Calculated properties

HSE06 gives interstitial O near the interface of SiO<sub>2</sub> on the polar faces of 4H-SiC (d = 7.2 Å into 4H-SiC, interface 1, 4H-SiC (0001) (Si face)/SiO<sub>2</sub>, q = +2: bonded to 1 C + 2 Si, q = -2: bonded to 4 Si) (remark: one site in one model) a net spin moment (charge state -1) of 1 μB, a length of the O atom's shortest bond, to Si (charge state -1) of 1.748 Å, an intrinsic atomic orbital (IAO) charge of the O atom (charge state -1) of -0.78 e and a largest Hirshfeld spin of one atom, on C (charge state -1) of 0.33 μB.